B4 ZnO, nitrogen dopant on an oxygen site complexed with a zinc interstitial, charge +2, spin 1/2, about C1 symmetry, nucleus: Zn with 4 O at 1.92 to 2.26 Å, 1 N at 2.11 Å and 5 Zn at 2.48 to 2.65 Å, part of the defect, 2.11 Å from the atom with the most spin
functional: DD-PBE0 on HSE06 geometries
remark: the isotropic part lacks core polarization
isotropic part of the zinc-67 hyperfine coupling: -20.1 MHz
b(⁶⁷Zn) (hyperfine convention A∥ = a + 2b): -0.94 MHz